First-principles data

Q: What does DD-RSH-CAM give for Ca_Al in rhombohedral perovskite LaAlO3 (remark: r2SCAN misplaces the host's 4f levels; a charge may not be stable; the host's gap may be too wide; this method missed its lab check)?
A: The (0/-) acceptor level above the valence band is 1.36 eV and the (0/-) acceptor level below the conduction band is 5.06 eV.

Q: What does HSE06 give for Mn on Ga's site next to interstitial H in wurtzite GaN (P63mc) (in its lowest form at each charge) (remark: not checked against measurements)?
A: The (+/0) donor level above the valence band is 1.12 eV, the rate of change with pressure of E_T − E_V for the (+1/0) level is 11 meV/GPa and the pressure coefficient of E_C − ε(+1/0) is 27 meV/GPa.

Q: What does HSE06 give for a C_Si-V_O pair in quartz (SiO2) (P3_221) (net spin 0 μB at charge 0 and 1 μB at charge -1, in a metastable form at charge 0) (remark: it has rearranged away from the named sites)?
A: The (0/-) acceptor level above the valence band is 5.20 eV and the (0/-) acceptor level below the conduction band is 2.62 eV.

Task: estimate the r²SCAN+rVV10 with spin–orbit coupling result for F_S adjacent to V_S in the same S plane, free-standing 2H-WS2 single layer (remark: such values missed their lab check).
Answer: (+/0) donor level above the valence band 0.54 eV, (+/0) donor level below the conduction band 1.17 eV, charge-state transition energy E(+1/0) on the absolute vacuum scale -5.18 eV, (0/-) acceptor level above the valence band 1.52 eV, (0/-) acceptor level below the conduction band 0.19 eV and charge-state transition energy E(0/-1) on the absolute vacuum scale -4.21 eV